1. substrate-free ZrO2 film with a thickness of 6 cation layers, cut parallel to the (001) plane of the polar Pca21 crystal, polar axis [001], 1 H2O added to each side of the 27 Å² surface cell, positive and negative refer to the as-cut polarization: r2SCAN+rVV10 (remark: not checked against measurements; the film left that phase as it relaxed, and what it became depends on the search) ⟨M–O⟩ bond length of 2-coordinated O at the negative polar (P⁻) termination 2.00 Å, mean QTAIM charge of O coordinated by 2 cations at the negative-polarization surface -1.24 e, ⟨M–O⟩ bond length of 3-coordinated O at the negative polar (P⁻) termination 2.13 Å, mean QTAIM charge of O coordinated by 3 cations at the negative-polarization surface -1.34 e, d_avg(OH–cation) for 2-fold coordination at the negative polar surface 2.19 Å, mean q_Bader of OH bound to 2 cations (P− surface) -0.69 e